Computed values

Au3AgO4 (space group P-1, No. 2), ordered, space group P-1, 57% unlike pairs | DFT (LDA) (remark: doubtful: it includes the strain energy of another functional's geometry) | total energy minus that of the P-1 configuration in which 46% of pairs are unlike: -8.719 meV per atom